{"compound": "amorphous In-Ga-Zn-O (In:Ga:Zn = 10:1:1)", "system": "Zn atom (neighbours O at 1.96, 2.04, 2.08, 2.22 and 2.26 Å; nearest metal In at 2.99 Å; 1.74 Å from the defect) at an O vacancy (charge +2; the missing O was bonded to 2 In and 1 Zn; nearest metals Zn at 1.7 Å, In at 2.5 Å, In at 2.6 Å, In at 3.4 Å and In at 3.5 Å)", "method": "LAK on r2SCAN geometries", "remark": "such values missed their lab check; a learned potential made the glass", "zinc-67 quadrupolar coupling C_Q [MHz]": 22.8, "EFG asymmetry parameter η": 0.72}
{"compound": "decomposition of surface-bound SiH4 to surface-bound SiH3 and H on Si-terminated MnP-type RhSi(011) (b < a < c) bearing a Cl precoverage of 8.8 per nm²", "system": "1.58 nm² of surface per periodic cell", "method": "harmonic transition-state theory on RPBE//rev-vdW-DF2", "remark": "any barrier to entering the layer is left out; the saddle is mainly another motion than the bond's breaking", "log10 of the probability of reaction per impinging gas molecule at 300 °C, provided the layer does not block it": -14.5}